Calculated properties

Calculations on gas-phase ligand exchange between In(C₂H₅)₂Cl and Zn(C₂H₅)₂ to form In(C₂H₅)₃ and Zn(C₂H₅)Cl with collision-limit rate theory on r2SCAN-D4//ωB97X-D3(BJ) (remark: not checked against measurements; no saddle was found, and the real rate may be far lower) yield a log10 of an upper bound on the rate constant in cm³ molecule⁻¹ s⁻¹ (100 °C, high-pressure limit) of -11.9, a log10 of an upper bound on the rate constant in cm³ molecule⁻¹ s⁻¹ (200 °C, high-pressure limit) of -11.6, a log10 of an upper bound on the rate constant in cm³ molecule⁻¹ s⁻¹ (300 °C, high-pressure limit) of -11.3 and a log10 of an upper bound on the rate constant in cm³ molecule⁻¹ s⁻¹ (400 °C, high-pressure limit) of -11.2.
Calculations on the gas-phase protolysis HfH2Cl2 + H2 → HfH3Cl + HCl with collision-limit rate theory on r2SCAN-D4//ωB97X-D3(BJ) (remark: the same calculation in ωB97M-V missed its lab check on rates; no saddle was found, and the real rate may be far lower) yield a log10 of an upper bound on the rate constant in cm³ molecule⁻¹ s⁻¹ (100 °C, high-pressure limit) of -38.7, a log10 of an upper bound on the rate constant in cm³ molecule⁻¹ s⁻¹ (200 °C, high-pressure limit) of -32.2, a log10 of an upper bound on the rate constant in cm³ molecule⁻¹ s⁻¹ (300 °C, high-pressure limit) of -28.0 and a log10 of an upper bound on the rate constant in cm³ molecule⁻¹ s⁻¹ (400 °C, high-pressure limit) of -25.1.
With collision-limit rate theory on PW6B95-D3(BJ)//ωB97X-D3(BJ), we obtain for gas-phase ligand exchange between HfH₂I₂ and BH₃ to form HfH₃I and BH₂I (remark: not checked against measurements; no saddle was found, and the real rate may be far lower; one step's saddle wasn't found in DFT; the pair may be trapped as a complex) a log10 of an upper bound on the rate constant in cm³ molecule⁻¹ s⁻¹ (100 °C, high-pressure limit) of -26.9, a log10 of an upper bound on the rate constant in cm³ molecule⁻¹ s⁻¹ (200 °C, high-pressure limit) of -23.0, a log10 of an upper bound on the rate constant in cm³ molecule⁻¹ s⁻¹ (300 °C, high-pressure limit) of -20.5 and a log10 of an upper bound on the rate constant in cm³ molecule⁻¹ s⁻¹ (400 °C, high-pressure limit) of -18.6.
With collision theory for hard spheres 5 Å across, we obtain for the gas-phase abstraction pathway from Hf(CH₃O)₄ + Cl to Hf(CH₃O)₃(HCHO) + HCl (remark: not checked against measurements; no saddle was found, and the real rate may be far lower) a log10 of an upper bound on the rate constant in cm³ molecule⁻¹ s⁻¹ (100 °C, high-pressure limit) of -9.4, a log10 of an upper bound on the rate constant in cm³ molecule⁻¹ s⁻¹ (200 °C, high-pressure limit) of -9.4, a log10 of an upper bound on the rate constant in cm³ molecule⁻¹ s⁻¹ (300 °C, high-pressure limit) of -9.3 and a log10 of an upper bound on the rate constant in cm³ molecule⁻¹ s⁻¹ (400 °C, high-pressure limit) of -9.3.
With collision-limit rate theory on CCSD(T)//ωB97X-D3(BJ), we obtain for Ga(CH₃O)F₂ + CH₃OH → Ga(CH₃O)₂F + HF (gas-phase protonolysis) (remark: the same calculation in ωB97M-V missed its lab check on rates; no saddle was found, and the real rate may be far lower) a log10 of an upper bound on the rate constant in cm³ molecule⁻¹ s⁻¹ (100 °C, high-pressure limit) of -13.2, a log10 of an upper bound on the rate constant in cm³ molecule⁻¹ s⁻¹ (200 °C, high-pressure limit) of -12.6, a log10 of an upper bound on the rate constant in cm³ molecule⁻¹ s⁻¹ (300 °C, high-pressure limit) of -12.3 and a log10 of an upper bound on the rate constant in cm³ molecule⁻¹ s⁻¹ (400 °C, high-pressure limit) of -12.0.
With collision-limit rate theory on ωB97M-V//ωB97X-D3(BJ), we obtain for gas-phase ligand exchange between MoH(O)₂Br and BH₃ to form MoH₂(O)₂ and BH₂Br (remark: not checked against measurements; no saddle was found, and the real rate may be far lower; the pair may be trapped as a complex) a log10 of an upper bound on the rate constant in cm³ molecule⁻¹ s⁻¹ (100 °C, high-pressure limit) of -17.7, a log10 of an upper bound on the rate constant in cm³ molecule⁻¹ s⁻¹ (200 °C, high-pressure limit) of -15.8, a log10 of an upper bound on the rate constant in cm³ molecule⁻¹ s⁻¹ (300 °C, high-pressure limit) of -14.6 and a log10 of an upper bound on the rate constant in cm³ molecule⁻¹ s⁻¹ (400 °C, high-pressure limit) of -13.8.
Calculations on the gas-phase ligand exchange Hf(N(CH3)2)4 + AlH(CH3)2 → HfH(N(CH3)2)3 + Al(N(CH3)2)(CH3)2 with collision-limit rate theory on r2SCAN-D4//ωB97X-D3(BJ) (remark: not checked against measurements; no saddle was found, and the real rate may be far lower; the pair may be trapped as a complex) yield a log10 of an upper bound on the rate constant in cm³ molecule⁻¹ s⁻¹ (100 °C, high-pressure limit) of -10.0, a log10 of an upper bound on the rate constant in cm³ molecule⁻¹ s⁻¹ (200 °C, high-pressure limit) of -9.9, a log10 of an upper bound on the rate constant in cm³ molecule⁻¹ s⁻¹ (300 °C, high-pressure limit) of -9.8 and a log10 of an upper bound on the rate constant in cm³ molecule⁻¹ s⁻¹ (400 °C, high-pressure limit) of -9.8.
With collision-limit rate theory on ωB97M-V//ωB97X-D3(BJ), we obtain for the gas-phase abstraction pathway from SiH₃N(CH₃)₂ + Br to SiH₂N(CH₃)₂ + HBr (remark: no saddle was found, and the real rate may be far lower) a log10 of an upper bound on the rate constant in cm³ molecule⁻¹ s⁻¹ (100 °C, high-pressure limit) of -10.5, a log10 of an upper bound on the rate constant in cm³ molecule⁻¹ s⁻¹ (200 °C, high-pressure limit) of -10.0, a log10 of an upper bound on the rate constant in cm³ molecule⁻¹ s⁻¹ (300 °C, high-pressure limit) of -9.8 and a log10 of an upper bound on the rate constant in cm³ molecule⁻¹ s⁻¹ (400 °C, high-pressure limit) of -9.6.